formula; symmetry; system; functional; remark; isotropic component of the ¹⁷⁷Hf hyperfine tensor [MHz]; ¹⁷⁷Hf dipolar HFC A_dip (A∥ = A_iso + 2A_dip) [MHz]
monoclinic HfO2; P21/c; C on O's site next to Mg on Hf's site, charge 0, spin 1, on the O site with 3 Hf at a mean 2.08 Å, about C1 symmetry, nucleus: Hf with 6 O at 2.09 to 2.18 Å and 1 C at 2.34 Å, 2.34 Å from the atom with the most spin; DFT-HSE06; "the ground state is unsure; the isotropic part lacks core polarization"; 52.2; 5.03